Calculated properties

At the LAK on r2SCAN geometries level, an O atom (bonded to 2 In and 1 Zn; 1.60 Å from the defect) at interstitial H (charge +1; as a hydroxyl; nearest metals Zn at 2.2 Å, In at 2.6 Å, In at 2.7 Å, In at 2.8 Å and In at 2.9 Å) in amorphous InGaZnO_x (In/Ga/Zn molar ratio 10/1/1) (remark: such values missed their lab check; a learned potential made the glass) shows a ¹⁷O quadrupolar coupling constant C_Q of 3.68 MHz.